First-principles data

| Crystal | Symmetry | System | Method | Remark | Result |
|---|---|---|---|---|---|
| ruthenium monoaluminide (RuAl) | #221 | vacancy-assisted Ir migration, substitutional on the Ru site, paired with V_Ru | r²SCAN | - | QTAIM (Bader) net atomic charge of Ir at the saddle point -2.06 e; transition-state iridium magnetic moment 0 μB; relaxation volume at the saddle point 2.6 Å³; shortest Ir–Al separation in the transition-state geometry 2.39 angstrom |
| HfZrO4 | Pc | La on Zr's site next to Sc on Hf's site, polar orthorhombic phase, Hf and Zr in alternate (001) planes, charge 0, atom: O with 1 O at 1.49 Å, 1 Sc at 2.14 Å, 1 Zr at 2.15 Å and 1 La at 2.55 Å, 2.1 Å from the defect | PBEsol ΔSCF on r2SCAN geometries | such values missed their lab check; less sure, as charge may have moved towards the hole | oxygen 1s core-electron binding energy minus its value at the same site in the defect-free lattice 2.76 eV; O 1s binding energy minus its site-averaged value in the defect-free lattice 2.54 eV |
| the gas-phase dissociative ionization e⁻ + Fe(CO)4(NMe3) → Fe(CO)3(NMe3)⁺ + CO + 2 e⁻ | - | - | B2GP-PLYP-D3(BJ)//ωB97X-D3(BJ) | not checked against measurements; the double hybrid and the other functionals disagree; a ground state's spin is unsure | thermochemical onset at 0 K 9.23 eV |
| (0001) surface of β-Si₃N₄ with NH₂ and NH coverages of 6.0 and 6.0 nm⁻² | - | C atom (in a molecule with no bond to the surface; bonded to 3 H and C) of intact adsorbed EtCOOH, adsorbate coverage of 0.67 per nm² | r2SCAN ΔSCF on r2SCAN+rVV10 geometries | not checked against measurements | ΔBE(C 1s) relative to the C bonded to 3 H and C in gaseous propanoic acid -1.72 eV; initial-state part of the C 1s shift (relative to C bonded to 3 H and C in gaseous EtCOOH) -0.70 eV; final-state (screening) part of the C 1s shift (relative to C bonded to 3 H and C in gaseous EtCOOH) -1.02 eV |